Calculated properties

r2SCAN+rVV10 predicts that single Nb atom on suspended single-layer 1H-WSe2 with one V_Se in the top face (at the transition state for passing through) (remark: the spin state depends on the k-mesh; the top is a crossing of two electronic states) has a Hirshfeld moment of Nb of 1.82 μB and a net spin moment of 3 μB.